rev-vdW-DF2 run on Zr2VS4Te2 (space group Cm) finished: magnetic moment = 0.14 Bohr magnetons per atom